Computed values

Task: estimate the RPBE on rescaled rev-vdW-DF2 geometries result for N in place of one Ru atom 2.3 Å below the stepped Ru(10-15) surface (N relaxes off the site) (remark: the same calculation in rev-vdW-DF2 missed its lab check on pure metals).
Answer: substitution energy of N for Ru (N referenced to gas-phase NH₃ minus 3/2 H₂, Ru to solid Ru) 2.30 eV and impurity segregation energy, E(this site) − E(same site type 3.9 Å deep) -1.56 eV

Q: What does transition-state theory on r²SCAN+rVV10 give for the reaction GaH(g) + H* → GaH2* (insertion in a surface bond) at a surface Al atom on H-covered AlN(0001) surface (H-covered to 0.75 monolayer, 1.00 nm² periodic surface cell) (remark: not checked against measurements)?
A: The log10[k(1100 °C)/s⁻¹], starting from the adsorbed state is 8.7, the log10[k(1350 °C)/s⁻¹], starting from the adsorbed state is 9.4 and the log10[k(1600 °C)/s⁻¹], starting from the adsorbed state is 9.9.

Task: estimate the r²SCAN+rVV10 result for the reaction N-H* + RuCpEt(CO)2 → N-RuEt(CO)2* + CpH (RuCpEt(CO)2 = dicarbonyl(cyclopentadienyl)(ethyl)ruthenium) at a full inhibitor layer of acetic acid (bound by AcOH + NH2* → C2H3O2* + NH3; 4.3 per nm²) on NH₂/NH-terminated amorphous Si₃N₄ (4.3 NH₂/nm², 4.3 NH/nm²) (surface cell area 1.16 nm²) (remark: one patch of a glass that a learned potential made; the slab has a lower form).
Answer: transition-state Bader charge of the reacting N atom -2.00 e, transition-state Bader charge of the reacting H atom 0.35 e, transition-state Bader charge of the reacting Ru atom 0.94 e and transition-state Bader charge of the reacting C atom -0.17 e

Task: estimate the r2SCAN result for a Ga atom (bonded to 4 O; 3.27 Å from the defect) at interstitial H (charge +1; as a hydroxyl; nearest metals Ga at 2.4 Å, In at 2.6 Å, In at 2.7 Å, In at 3.0 Å and Ga at 3.3 Å) in amorphous InGaZnO_x (In/Ga/Zn molar ratio 2/2/1) (remark: such values missed their lab check; a learned potential made the glass; includes a lasting rearrangement of the glass).
Answer: gallium-71 quadrupolar coupling C_Q 14.5 MHz and ηQ 0.81

Q: What does HSE06 on r²SCAN geometries give for an O atom (bonded to 2 In and 1 Zn; 3.08 Å from the defect) at an O vacancy holding one H (charge +1; as H on metal; the missing O was bonded to 3 In and 1 Ga; nearest metals Ga at 1.9 Å, In at 2.2 Å, In at 2.4 Å, In at 2.6 Å and Zn at 3.3 Å) in low-density amorphous InGaZnO₄ (5.53 g/cm³) (remark: such values missed their lab check; a learned potential made the glass; includes a lasting rearrangement of the glass)?
A: The ¹⁷O quadrupole coupling C_Q (eQV_zz/h) is 4.56 MHz.

Q: What does optB88-vdW//rev-vdW-DF2 give for decomposition of adsorbed CHCCCHCHC to adsorbed CCHCHC and adsorbed CHC on the Rh(211) surface (remark: not checked against measurements)?
A: The reaction energy relative to isolated adsorbed species, without coadsorbate interactions is -0.56 eV.

Task: estimate the optB88-vdW//r²SCAN+rVV10 result for the reaction [CH3O]* + RuCp2 → C5H5* + [CH3O]Ru(C5H5)* (RuCp2 = bis(cyclopentadienyl)ruthenium) at a full inhibitor layer of trimethoxy(propyl)silane (bound by Si(nPr)(OMe)3 → SiC5H13O2* + CH3O*; 1.7 per nm²), less one molecule per cell, on TiN(100) (clean surface) (surface cell area 1.78 nm²) (remark: not checked against measurements; from a constrained structure, not a true saddle; the constraint may raise the top).
Answer: transition-state energy relative to the separated reactants 2.65 eV and Ea from the adsorbed state 3.68 eV

Task: estimate the PBEsol + Boltzmann transport with electron-phonon scattering result for CrB-type SrSi (space group Cmcm) (cell edges c, a, b in order of increasing length) (remark: the same calculation in r2SCAN missed its lab check).
Answer: phonon-limited electrical resistivity along a at 295 K 46.6 μΩ·cm, phonon-limited electrical resistivity along b at 295 K 77.6 μΩ·cm, electrical resistivity due to phonon scattering at 295 K, current along c 21.7 μΩ·cm, electron-phonon resistivity ρe-ph at 295 K (inverse of the orientationally averaged conductivity) 37.3 μΩ·cm and phonon-limited electron mean free path at 295 K, calculated as ρλ divided by the phonon-limited resistivity 8.71 nm

Task: estimate the RPBE//rev-vdW-DF2 result for the reaction N2* → 2 N* on Si-terminated tetragonal MoSi2(112) precovered with 16.9 Si per nm² (supercell area of 1.24 nm²) (remark: not checked against measurements; the surface itself rearranges; the layer rearranges into a lower form than its reference; the layer has a lower arrangement that the search missed).
Answer: reaction energy relative to isolated adsorbed species, without coadsorbate interactions -0.73 eV

Q: What does r²SCAN+rVV10 give for the etch step (*O)3SiF + FNO(g) → (*O)2SiF2 + *ONO (FNO breaking the Si-O back bond) on hydroxylated α-cristobalite SiO₂(101) with 4.9 single silanols per nm² (1.63 nm² supercell) (remark: not checked against measurements)?
A: The energy of adsorption before the reaction step (negative if bound) is -0.51 eV and the energy change from the separated reactants to the product is 0.17 eV.

Task: estimate the scalar-relativistic r²SCAN result for an isolated pair of neutral Lu and Ir atoms (lowest electronic state found).
Answer: E(HOMO) at a distance of 1.6 Å -3.78 eV, E(HOMO) at a distance of 1.8 Å -4.38 eV and E(HOMO) at a distance of 2 Å -4.12 eV

Task: estimate the PBE0-D3(BJ)//ωB97X-D3(BJ) result for the gas-phase dissociation ZrMeF → ZrF + CH3 (remark: not checked against measurements; a ground state's spin is unsure).
Answer: bond dissociation energy at 0 K 3.17 eV

Q: What does PBE0-D3(BJ)//ωB97X-D3(BJ) give for gas-phase negative ion formation via e⁻ + CO₂ → CO + O⁻ (remark: not checked against measurements)?
A: The 0 K thermochemical threshold energy is 4.35 eV.

Q: What does PBE0-D3(BJ) give for the gas-phase reaction PCl2(SMe) → PCl2 + SMe (remark: not checked against measurements)?
A: The bond dissociation enthalpy at 298 K is 254.8 kJ/mol and the reaction entropy change at 298 K, 1 bar is 170 J/(mol K).

Q: What does RPBE//rev-vdW-DF2 give for CH₃C(CH)O(a) → CH₃C(C)O(a) + H(a) on the Ni(111) facet (remark: not checked against measurements)?
A: The reaction energy relative to isolated adsorbed species, without coadsorbate interactions is 0.05 eV.

Q: What does r2SCAN give for a H interstitial defect (Hᵢ) in ScAl (space group Pm-3m) (at 1 bar H₂, assuming no compound formation) (remark: not checked against measurements)?
A: The log₁₀ ceq (dissolved H atoms per host atom, T = 100 °C) is -5.8, the log₁₀ ceq (dissolved H atoms per host atom, T = 400 °C) is -4.6 and the log₁₀ ceq (dissolved H atoms per host atom, T = 800 °C) is -4.0.

Q: What does r2SCAN give for the Li-Al pair (Liᵢ–Al_Si) in diamond cubic Si (space group Fd-3m) (lowest-energy structure taken separately for each charge)?
A: The relaxation volume in charge state 0 is 10.8 Å³, the strain derivative of the formation energy in charge state 0 under tensile biaxial strain in the (001) plane is -83 meV/%, the lowest slope of formation energy vs. tensile strain among defect orientations, uniaxial stress along [110], charge 0 is -45 meV/% and the rate of change of the formation energy with uniaxial-stress tensile strain along [110], q = 0, highest value over orientations is -33 meV/%.

Q: What does scalar-relativistic ωB97M-V give for an isolated pair of neutral Ni and Rb atoms (lowest electronic state found, head-on collision, by centre-of-mass energy) (remark: not checked against measurements)?
A: The r_min(E = 1 eV) is 1.959 Å, the r_min(E = 3 eV) is 1.726 Å, the r_min(E = 10 eV) is 1.490 Å, the r_min(E = 30 eV) is 1.265 Å, the r_min(E = 100 eV) is 1.012 Å and the r_min(E = 300 eV) is 0.801 Å.

Task: estimate the HSE06 on r²SCAN geometries result for an O atom (bonded to 2 In and 1 Ga; 3.41 Å from the defect) at an O vacancy holding one H (charge +1; as H on metal; the missing O was bonded to 3 In; nearest metals In at 2.0 Å, In at 2.5 Å, Zn at 2.8 Å, In at 2.9 Å and In at 3.3 Å) in amorphous InGaZnO_x (In/Ga/Zn molar ratio 4/2/3) (remark: such values missed their lab check; a learned potential made the glass).
Answer: ¹⁷O quadrupole coupling C_Q (eQV_zz/h) 3.52 MHz

Task: estimate the scalar-relativistic CCSD(T) result for an isolated pair of neutral Mg and Nb atoms (lowest electronic state found, classical scattering by the repulsive part of the potential, by centre-of-mass energy) (remark: not checked against measurements; less sure, as one determinant describes the pair poorly).
Answer: momentum transfer cross-section σmt at a collision energy of 300 eV 2.06 Å², momentum transfer cross-section σmt at a collision energy of 1000 eV 0.997 Å² and momentum transfer cross-section σmt at a collision energy of 3000 eV 0.468 Å²

Q: What does HSE06 on r²SCAN+rVV10 geometries give for polar orthorhombic (Pca21) Hf0.5Zr0.5O2 with Si on 6.25% of the cation sites (clamped to the polar phase's (111) plane at -1% biaxial strain, in its own lowest orientation, one quasi-random Hf15Zr15Si2O64 cell) (remark: not checked against measurements)?
A: The calculated E_gap (counting any defect levels) is 5.73 eV.

Task: estimate the r2SCAN result for an O atom (bonded to 1 In, 1 Ga and 1 Zn; 2.90 Å from the defect) at an O vacancy holding one H (charge +1; as H on metal; the missing O was bonded to 3 Ga; nearest metals Ga at 1.8 Å, Ga at 2.3 Å, Ga at 2.8 Å, Ga at 3.0 Å and Ga at 3.1 Å) in amorphous In-Ga-Zn oxide (In:Ga:Zn = 1:4:1) (remark: such values missed their lab check; a learned potential made the glass).
Answer: ¹⁷O quadrupole coupling C_Q (eQV_zz/h) 5.65 MHz and ηQ 0.43

Task: estimate the ωB97X-D3(BJ) result for the gas-phase abstraction Ga(CH3)3 + H → Ga(CH2)(CH3)2 + H2.
Answer: length of the reacting C–H bond in the first reactant 1.10 Å, BO_Mayer(C–H) of the reacting bond in reactant 1 0.95, net charge on the Ga atom in reactant 1 by Hirshfeld partitioning 0.52 e and C Hirshfeld charge (reaction site, first reactant) -0.29 e

Q: What does r²SCAN-D4/SMD//B3LYP-D4 give for hydrolytic Si–Ge cleavage facilitated by aqueous ethylenediamine in a SiH₂(GeH₃)-GeH₃ cluster representing SiGe (associative pathway, 3 additional explicit waters, etchant concentration 1 mol/L) (remark: this method missed its lab check; no saddle was found, so a constrained structure stands in for it)?
A: The ΔG_TS2 relative to the free reactants (Si-Ge breaking, T = 25 °C) is 63.5 kJ/mol.

Task: estimate the r2SCAN result for the O-H pair (Oᵢ–Hᵢ) in 4H-SiC (space group P6₃mc) (4H polytype, charge +1, Cs symmetry, local vibrational mode: the highest of 7, mainly a stretch of C-H).
Answer: Δω_harm (H→D at the defect) -814.2 1/cm, ratio of harmonic wavenumbers before and after replacing the H atom in the defect with deuterium 1.366 and Δν_harm (¹²C→¹³C, one C at 1.09 Å from defect H) -8.0 1/cm

Q: What does r²SCAN+rVV10 give for ZrO₂:(Y,Nb) in the polar Pca2₁ phase, on 12.5% and 12.5% of cation sites respectively (stress-free, Zr₂₄Y₄Nb₄O₆₄ SQS supercell, one configuration)?
A: The effective CN of Y is 6.7, the mean bond length around Y is 2.261 Å, the effective CN of Zr is 6.7, the mean bond length around Zr is 2.146 Å, the effective CN of Nb is 6.2 and the mean bond length around Nb is 2.033 Å.

Q: What does HSE06 on r²SCAN geometries give for cubic In₂O₃ (Ia-3) doped with 1.9×10²¹ cm⁻³ Lu (6.25% of the In sites) (r2SCAN cell dimensions of the dopant-free crystal, periodic neutral dopants on 6-coordinate sites with O ligands, local point group 2, spin-orbit effects excluded) (remark: not checked against measurements)?
A: The calculated host Eg without dopants is 2.587 eV.

Q: What does r²SCAN+rVV10 give for Li single atom on defective free-standing 1H-WS₂ monolayer with one missing W atom (at the global energy minimum)?
A: The distance from the sheet's mid-plane is 0.00 Å, the Bader charge of Li is 0.88 e, the Li magnetic moment (Hirshfeld) is 0.01 μB, the net spin magnetization is 1 μB, the nearest-neighbor Li–S distance is 2.48 Å and the nearest-neighbor Li–W distance is 3.21 Å.

Task: estimate the PBE0-D3(BJ) result for gaseous InMe2(tBu).
Answer: d_min(In-C), central atom to ligand 2.166 Å, max. In-C bond length (central atom to ligand) 2.205 Å, IAO partial charge of the central In atom 0.95 e and QTAIM charge on the central In 1.21 e

Task: estimate the r²SCAN with HSE06 band edges result for Ni on the Be site (NiBe) in wurtzite BeO (remark: such peaks were too low in GaN; this method missed its lab check on levels).
Answer: emission peak energy for radiative hole capture in charge state -1 4.67 eV

Q: What does r2SCAN give for an O atom (neighbours In at 2.09 Å (which has 5 O), In at 2.17 Å (5 O), In at 2.19 Å (5 O); 2.44 Å from the defect) at an O vacancy (charge +2; the missing O was bonded to 4 In; nearest metals In at 2.3 Å, In at 2.4 Å, In at 2.5 Å, In at 2.6 Å and In at 3.6 Å) in amorphous InGaZnO_x (In/Ga/Zn molar ratio 3/1/1) (remark: such values missed their lab check; a learned potential made the glass)?
A: The ¹⁷O quadrupole coupling C_Q (eQV_zz/h) is 6.85 MHz and the ηQ is 0.11.

Q: What does PBE0-D3(BJ)//ωB97X-D3(BJ) give for the gas-phase dissociative electron attachment e⁻ + c-C2H4O → C2H3O (SMILES [CH]1CO1) + H⁻ (parent molecule: ethylene oxide) (remark: not checked against measurements)?
A: The 0 K thermochemical threshold energy is 3.68 eV.